{"compound": "hexagonal Ir1 Pt1 Rh1 Y3 Zn3", "space_group": "P-6, hexagonal", "method": "r²SCAN", "bulk modulus [GPa]": 113}
{"compound": "monoclinic ordered Ba2.5Sr0.5Bi2", "space_group": "C2/m, monoclinic", "method": "r2SCAN+rVV10", "bulk modulus [GPa]": 25}
{"compound": "C6O2F4", "space_group": "P21/c", "method": "r2SCAN+rVV10", "bulk modulus [GPa]": 15}
{"compound": "Rh2In3", "space_group": "P-3m1", "method": "r²SCAN", "bulk modulus [GPa]": 129}
{"compound": "tetragonal Mn1 O4 Rh1", "space_group": "I41md, tetragonal", "method": "r2SCAN+U", "bulk modulus [GPa]": 241}
{"compound": "hexagonal Ag1 Ge2 In3 Y3", "space_group": "P-62m, hexagonal", "method": "r²SCAN", "bulk modulus [GPa]": 76}
{"compound": "rhombohedral F6 La1 Rh1", "space_group": "R-3, rhombohedral", "method": "r²SCAN", "bulk modulus [GPa]": 18}
{"compound": "orthorhombic Ag1 Si1 Y2", "space_group": "Amm2, orthorhombic", "method": "r²SCAN", "bulk modulus [GPa]": 78}
{"compound": "trigonal Ca2 Mn1 Ni1 O6", "space_group": "P312, trigonal", "method": "r2SCAN+U", "bulk modulus [GPa]": 118}
{"compound": "monoclinic Ge4 Lu6 O17", "space_group": "P2/c, monoclinic", "method": "r²SCAN", "bulk modulus [GPa]": 123}
{"compound": "hexagonal La2 Mg6 Y1", "space_group": "P6/mmm, hexagonal", "method": "r²SCAN", "bulk modulus [GPa]": 36}
{"compound": "Y4Mg3Co2", "space_group": "P2/m", "method": "r²SCAN", "bulk modulus [GPa]": 47}